First-principles data

Q: What does the learned potential PET-MAD, at its own relaxed structure and not DFT's give for trigonal Pt₂Ir₂B (P3m1, No. 156)?
A: The relaxed volume (MLIP only) is 13.27 Å^3/atom, the formation energy ΔEf predicted by a machine-learned interatomic potential (MLIP) for its own relaxed structure is -0.109 eV atom⁻¹ and the MLIP E_hull (MLIP-relaxed structure) is 56 meV atom⁻¹.

Task: estimate the DFT-r2SCAN result for orthorhombic NbScB₃ (Cmcm, No. 63).
Answer: magnetic moment 0.0 Bohr magnetons per atom

Task: estimate the r²SCAN+U result for Cr2RhO4 (Fd-3m).
Answer: magnetic moment 0.4 Bohr magnetons per atom

Q: What does DFT-r2SCAN give for Nb2O5 (C2/m)?
A: The density is 4.72 g/cm^3, the E_hull (compound itself excluded from the hull) is 31 meV atom⁻¹ and the cohesive energy is 6.72 eV atom⁻¹.
Experimentally, Nb2O5 (phase not stated) has a density of 4.5 g/cm³ and a cohesive energy of 6.85 eV per atom (atomization enthalpy at 298 K, from measured heats, thermochemical cycle).

Task: estimate the DFT-PBEsol result for cubic Co₂ZrHf (Fm-3m, No. 225).
Answer: formation energy per atom -0.3 eV atom⁻¹

Q: What does DFT-r2SCAN give for HfNbTc2 (Fm-3m)?
A: The magnetic moment is 0.0 Bohr magnetons per atom.

Q: What does DFT-HSE06 give for rhombohedral erbium(III) chloride (ErCl₃) (R-3c, No. 167) (remark: 4f levels left out)?
A: The calculated minimum direct band gap is 6.36 eV.

Task: estimate the DFT-r2SCAN result for hexagonal TaTiGeC (P6₃mc, No. 186) (without spin polarization).
Answer: modulus of rigidity 84 GPa and Young's modulus of elasticity 221 GPa

Q: What does r²SCAN+rVV10 give for orthorhombic MoAlRbI₇ (Cmc2₁, No. 36)?
A: The volume is 40 Å^3/atom.

Task: estimate the DFT-r2SCAN result for VO2 (P-31m).
Answer: formation energy per atom -2.6 eV atom⁻¹
Experiment gives V2O4 (P21/c) a formation enthalpy of -342 kcal/mol (298 K).

Q: What does DFT-r2SCAN give for ZrTiO4 (I41/amd) (no spin)?
A: The density is 4.57 g/cm^3 and the cohesive energy is 7.05 eV atom⁻¹.
As measured, ZrTiO4 (orthorhombic, Pbcn) has a density of 5.15 g/cm³ (theoretical density from unit cell).

Task: estimate the r²SCAN+U result for tetragonal CrMgCs₂F₆ (P4/mmm, No. 123).
Answer: magnetic moment 0.0 Bohr magnetons per atom

Task: estimate the r²SCAN+rVV10 result for tetragonal Mn₃MgTe₄ (P-4m2, No. 115).
Answer: maximum local magnetic moment 4.35 μB, μ_0M_s 0.00 T and energy of the lowest non-ferromagnetic order relative to the ferromagnetic state -91 meV per magnetic atom

Q: What does r²SCAN+U give for hexagonal vanadium monoxide (VO) (P6₃/mmc, No. 194)?
A: The formation energy per atom is -2.1 eV atom⁻¹.
When VO (Fm-3m) is measured, the formation enthalpy is -100 kcal/mol (298 K).

Q: What does DFT-PBE give for tetragonal CrCoAsO₆ (P4₂nm, No. 102)?
A: The K0 is 222 GPa.

Q: What does r²SCAN+rVV10 give for tetragonal CdHg₃Se₄ (I-42m, No. 121)?
A: The magnetic moment is 0.0 Bohr magnetons per atom.